r²SCAN with a full core hole gives an O atom (neighbours Ga at 1.94 Å (which has 5 O), In at 2.08 Å (5 O), In at 2.20 Å (6 O), In at 2.24 Å (6 O)) in amorphous InGaZnO4 (cooled at 3 K/ps) (defect-free, quenched sample 4, 1 eV broadening, energy scale calibrated to ZnO's measured peak) (remark: such values missed their lab check; a learned potential made the glass) an onset of the O K-edge absorption (where the cross-section reaches 0.25 Mb) of 532.04 eV, a centroid of the O K-edge absorption (over 528 to 548 eV) of 538.59 eV, a peak energy of the O K-edge absorption (1st of 2 peaks) of 534.3 eV and a peak energy of the O K-edge absorption (2nd of 2 peaks) of 540.2 eV.
r²SCAN+rVV10 predicts that HCl/α-quartz SiO₂(0001), geminal silanol density 9.7 nm⁻² (coverage 0.70 × 10¹⁴ cm⁻², molecular state) has a shortest hydrogen bond (Cl-H···O, from the adsorbate's H to the acceptor) of 1.62 Å and a largest change in Cl-H bond length on adsorption of 0.058 Å.
LAK on r²SCAN geometries predicts that an In atom (bonded to 5 O; 3.92 Å from the defect) at an O vacancy holding two H (charge +2; as one H on metal and a hydroxyl; the missing O was bonded to 4 In; nearest metals In at 2.0 Å, In at 2.1 Å, In at 2.7 Å, In at 2.8 Å and In at 3.8 Å) in am-In₂O₃ (remark: such values missed their lab check, which had only other elements; a learned potential made the glass) has a quadrupole coupling C_Q of ¹¹⁵In of -250 MHz.
PBEsol on HSE06 geometries predicts that interstitial Zr in diamond cubic Si (Fd-3m) (charge 0, spin 1, about C3v symmetry, nucleus: Zr with 10 Si at 2.48 to 2.83 Å, part of the defect and with the most spin) (remark: hardly checked against measurements for such a metal; the ground state is unsure; not fully relaxed; the orbital term is left out, and may be large; the isotropic part lacks core polarization) has an axial ⁹¹Zr hyperfine coupling b (A∥ = a + 2b) of 2.24 MHz.